First-principles data

With r2SCAN+D3(BJ), we obtain for delafossite CuScO<sub>2</sub> (space group R-3m) a conduction-band effective mass of 0.68 m_0.